Computed values

[DFT-HSE06] SiO2-covered 4H-SiC(11-20), C atom (bonded to 4 Si at 1.82 to 1.88 Å; 1.8 Å from the defect's centre; 2.3 Å into the 4H-SiC from the interface) at a Si dangling bond (backed by three C) (charge 0; spin moment 1 μB; 0.8 Å into the 4H-SiC from the interface) in a stack (remark: one small model of the interface): ground-state C partial charge from intrinsic atomic orbitals = -1.09 e